Computed values

At the r2SCAN+rVV10 level, the band of the antisymmetric Si-O stretch of O bonded to two Si (one mode per cell) at the reacting site after the step O-H* + SiMe3(NMe2) → O-SiMe3* + HNMe2 on Q³ α-cristobalite SiO₂(101) surface (4.9 SiOH nm⁻²) (1.6 nm² supercell) (remark: such values missed their lab check in r2SCAN+rVV10; the product may have lower forms) shows a harmonic wavenumber of 1083 cm-1 and a harmonic wavenumber with D in place of H of 1083 cm-1.